Calculated properties

We ran PBEsol on InGaAsP (P1) and found that its heat of formation is -0.19 eV per atom.
We ran HSE06 on Cu3Au2Sn (C2) and found that its heat of formation is -0.06 eV per atom.
We ran MS-PBEl on V3Se3S (Cm, monoclinic) (remark: doubtful: it includes the strain energy of another functional's geometry) and found that its heat of formation is -0.92 eV per atom.
We ran HSE06 on monoclinic Cu2GeS3 and found that its heat of formation is -0.43 eV per atom. As measured, it has a formation enthalpy of -226 kJ/mol (298 K, EMF).
When TiCu2Al (P6_3/mmc, hexagonal) is calculated with LDA (remark: doubtful: it includes the strain energy of another functional's geometry), the heat of formation is -0.30 eV per atom.
When Sn5Se5S (C2/m, monoclinic) is calculated with WC (remark: doubtful: it includes the strain energy of another functional's geometry), the heat of formation is -0.44 eV per atom.
When Sc2HfB6 (P6/mmm, hexagonal) is calculated with WC (remark: doubtful: it includes the strain energy of another functional's geometry), the heat of formation is -1.03 eV per atom.
We ran HSE06 on Pt4Cu2InGa (I4/mmm, tetragonal) and found that its heat of formation is -0.56 eV per atom.
We ran PBEsol on Ca2Fe2Ge2N (C2/m, monoclinic) and found that its heat of formation is -0.67 eV per atom.
When Fe3Pt4Ni2 (C2/m, monoclinic) is calculated with HSE06 (remark: doubtful: it includes the strain energy of another functional's geometry), the heat of formation is -0.46 eV per atom.
We ran PBEsol on PdAu2Zn6 (C2/m, monoclinic) and found that its heat of formation is -0.28 eV per atom.
We ran vdW-DF-cx on Al2B5N7 (C2, monoclinic) (remark: doubtful: it includes the strain energy of another functional's geometry) and found that its heat of formation is -1.20 eV per atom.